compound; system; theory; remark; result
the gas-phase reaction SbH2(NEt2) → SbH2 + NEt2; -; r²SCAN-D4//PBE0-D3(BJ); not checked against measurements; DH_298 (bond dissociation enthalpy) 172.9 kJ mol⁻¹
gas-phase reaction GeBr → Ge + Br; -; r²SCAN-D4//PBE0-D3(BJ); -; DH_298 (bond dissociation enthalpy) 346.5 kJ mol⁻¹
gas-phase reaction TiH2 → TiH + H; -; CCSD(T)//PBE0-D3(BJ); "not checked against measurements; a large T1 diagnostic"; DH_298 (bond dissociation enthalpy) 277.0 kJ mol⁻¹
gas-phase reaction V(SiMe3)Cl3 → VCl3 + SiMe3; -; CCSD(T)//PBE0-D3(BJ); "not checked against measurements; the program warned about an electronic state"; DH_298 (bond dissociation enthalpy) 197.3 kJ mol⁻¹
gas-phase reaction WCl5(AsH3) → WCl5 + AsH3; -; PBE0-D3(BJ); "this method missed its lab check; spin-orbit coupling is treated only roughly"; "DH_298 (bond dissociation enthalpy) 53.8 kJ mol⁻¹; entropy of reaction, ΔS_rxn (T = 298 K, P = 1 bar) 139 J/(mol K)"
gas-phase reaction GeF2Cl2 → GeFCl2 + F; -; r²SCAN-D4//PBE0-D3(BJ); -; DH_298 (bond dissociation enthalpy) 494.8 kJ mol⁻¹
gas-phase reaction Pt(dmamp)2 → Pt(dmamp) + dmamp; dmamp: 1-dimethylamino-2-methyl-2-propoxo; ωB97M-V//PBE0-D3(BJ); not checked against measurements; "DH_298 (bond dissociation enthalpy) 520.4 kJ mol⁻¹; Δ_rG (298 K, 1 bar) 442 kJ mol⁻¹; Δ_rG (500 K, 1 bar) 387 kJ mol⁻¹; Δ_rG (700 K, 1 bar) 334 kJ mol⁻¹"
gas-phase reaction Pt(nacnac)2 → Pt(nacnac) + nacnac; nacnac: N,N'-dimethyl-2,4-pentanediiminato; ωB97M(2)//PBE0-D3(BJ); not checked against measurements; DH_298 (bond dissociation enthalpy) 437.8 kJ mol⁻¹
gas-phase reaction Zr(MeCp)I3 → Zr(MeCp)I2 + I; -; CCSD(T)//PBE0-D3(BJ); not checked against measurements; DH_298 (bond dissociation enthalpy) 318.4 kJ mol⁻¹
gas-phase reaction ZnMe(NHtBu) → ZnMe + NHtBu; -; ωB97M-V//PBE0-D3(BJ); not checked against measurements; "DH_298 (bond dissociation enthalpy) 327.9 kJ mol⁻¹; Δ_rG (298 K, 1 bar) 281 kJ mol⁻¹; Δ_rG (500 K, 1 bar) 246 kJ mol⁻¹; Δ_rG (700 K, 1 bar) 211 kJ mol⁻¹"
the gas-phase reaction SiF4(NMe3) → SiF4 + NMe3; -; ωB97M(2)//PBE0-D3(BJ); not checked against measurements; DH_298 (bond dissociation enthalpy) 51.2 kJ mol⁻¹
the gas-phase reaction Ge(OtBu)2 → Ge(OtBu) + OtBu; -; r²SCAN-D4//PBE0-D3(BJ); not checked against measurements; DH_298 (bond dissociation enthalpy) 368.6 kJ mol⁻¹
the gas-phase reaction SiMe3(SiH3) → SiMe3 + SiH3; -; ωB97M-V//PBE0-D3(BJ); -; "DH_298 (bond dissociation enthalpy) 333.3 kJ mol⁻¹; Δ_rG (298 K, 1 bar) 285 kJ mol⁻¹; Δ_rG (500 K, 1 bar) 251 kJ mol⁻¹; Δ_rG (700 K, 1 bar) 219 kJ mol⁻¹"
gas-phase reaction Sb(SiMe3)3 → Sb(SiMe3)2 + SiMe3; -; ωB97M(2)//PBE0-D3(BJ); -; DH_298 (bond dissociation enthalpy) 276.5 kJ mol⁻¹
gas-phase reaction SnCl3(OSiH3) → SnCl2(OSiH3) + Cl; -; PBE0-D3(BJ); -; "DH_298 (bond dissociation enthalpy) 346.5 kJ mol⁻¹; entropy of reaction, ΔS_rxn (T = 298 K, P = 1 bar) 142 J/(mol K)"
the gas-phase reaction SeCl → Se + Cl; -; ωB97M(2)//PBE0-D3(BJ); -; DH_298 (bond dissociation enthalpy) 261.6 kJ mol⁻¹